MEAM (force field) predicts that MnCoNi4 (space group Pmm2) (at 20 GPa) has a lowest optical phonon at the zone centre (negative if imaginary) of 117.7 cm⁻¹.

HSE06 gives CaMg2Bi2 (space group P-3m1) a calculated band gap of 1.07 eV.